Computed values

Crystal & Space group & Theory & Average potential for lithium uptake down to 0.05 V [V] & Lithium storage capacity with a lower cutoff voltage of 0.05 V [mAh/g] & Volumetric change when discharged against lithium to a 0.05 V cut-off [%] \\
\hline
CuZrS2 & P3m1 & r2SCAN & 1.00 & 490 & 74 \\
TaNb2O8 & C2/m & r2SCAN & 1.03 & 867 & 67 \\